Fe2Si (space group P-3m1) / AM05 / formation energy from the elements -0.51 eV atom⁻¹ [measured: Fe2Si (phase not stated): formation enthalpy -77.9 kJ/mol]
SnPb3Se2Te2 (space group Fmm2) / rMS-RPBEl / formation energy from the elements -0.36 eV atom⁻¹